Formula & Symmetry & Case & Theory & Calculated energy band gap [eV] \\
\hline
AgMnZn & P4/nmm & (110) facet, 5.9-Å-thick slab & HSE & 0.00 \\